compound & space group & method & result \\
\hline
NaBi3O4At2 & Amm2 & DFT-r2SCAN & hole mass (along b) 0.49 m_e; hole mass (along a) 0.58 m_e \\
F$_{8}$PdTl$_{2}$ & C2/m, #12 & DFT-r2SCAN & hole mass (along c) 2.1 m_e; hole mass (normal to the bc plane) 36 m_e \\
Ag2GeO3 & P212121 & DFT-r2SCAN & hole mass (along b) 1.3 m_e; hole mass (along a) 1.5 m_e; hole mass (along c) 3.1 m_e \\
Ba3Sn2As4 & P21/c & r²SCAN+rVV10 & hole mass (at 17° from a) 0.91 m_e; hole mass (along b) 1.3 m_e; hole mass (at 17° from the normal to the ab plane) 1.9 m_e \\